DFT results

formula	symmetry	case	method	remark	result
4H-SiC	P63mc	B-for-C substitution neighboring a Si vacancy, Si on h and C on k, m = 1 μB at charge +2, m = 0 μB at charge +1, q = +1 in a metastable configuration	HISS	it has rearranged away from the named sites; a lower state was found; one charge is never the lowest (negative U); the same atoms are lower as another defect; such values missed their lab check	vertical emission energy if radiative (electron capture at charge +2) 1.50 eV; vertical photoionization energy (electron release from charge +1) 2.38 eV; vertical emission energy if radiative (hole capture at charge +1) 1.31 eV; vertical photoionization energy (hole release from charge +2) 2.18 eV
C	Fd-3m	vanadium (V, which isn't a vacancy) on C's site, net spin 1 μB at charge 0 and 2 μB at charge -1	DD-r²SCAN	such values missed their lab check	vertical emission energy if radiative (electron capture at charge 0) 2.48 eV; vertical photoionization energy (electron release from charge -1) 2.59 eV; vertical emission energy if radiative (hole capture at charge -1) 3.00 eV; vertical photoionization energy (hole release from charge 0) 3.10 eV
monoclinic HfO2	P21/c	Ca on Hf's site next to interstitial H, net spin 1 μB at charge -2 and 0 μB at charge -3, in a metastable form at charge -2	r²SCAN	one charge is never the lowest (negative U); the pair isn't bound at some charges; such energies were too low in their lab check	vertical emission energy if radiative (electron capture at charge -2) 0.16 eV; vertical photoionization energy (electron release from charge -3) 3.79 eV